Simulation summary

| Compound | Case | Method | Remark | Static dielectric constant perpendicular to c at fixed strain | Clamped static relative permittivity along the c axis |
|---|---|---|---|---|---|
| In-doped wurtzite GaN with In on 8.33% of cation sites | fully relaxed Ga44In4N48 supercell, one special quasi-random structure | DFT-PBEsol | not checked against measurements | 10.44 | 11.57 |
| Y-doped wurtzite Ga0.75Sc0.25N with Y on 8.33% of cation sites | fully relaxed Ga32Sc12Y4N48 supercell, one special quasi-random structure | DFT (LDA) | not checked against measurements | 11.23 | 14.46 |
| lanthanum-doped wurtzite ZnO (12.5% of the cation sites) with 6.25% compensating cation vacancies | fully relaxed Zn39La6O48 supercell, one special quasi-random structure | DFT-PBEsol | not checked against measurements | 13.42 | 13.51 |
| Ca-doped wurtzite Zn0.67Mg0.33O with Ca on 4.17% of cation sites | fully relaxed Zn30Mg16Ca2O48 supercell, one special quasi-random structure | DFT (LDA) | not checked against measurements | 7.50 | 8.61 |
| wurtzite AlN with B on 16.7% of the cation sites | stress-free, one quasi-random Al40B8N48 cell | r2SCAN+rVV10 | - | 8.67 | 10.05 |
| Zn and Hf co-doped wurtzite AlN (8.33% and 8.33% of cation sites, respectively) | (0001) epitaxial film, -1% biaxial strain, alloy modeled by one Al40Zn4Hf4N48 SQS | DFT-PBEsol | not checked against measurements | 8.96 | 11.86 |
| In-doped wurtzite AlN with In on 4.17% of cation sites | fully relaxed Al46In2N48 supercell, one special quasi-random structure | DFT-PBEsol | - | 8.42 | 9.95 |
| Y-doped wurtzite Al0.83Sc0.17N with Y on 4.17% of cation sites | fully relaxed Al38Sc8Y2N48 supercell, one special quasi-random structure | DFT (LDA) | - | 9.32 | 11.78 |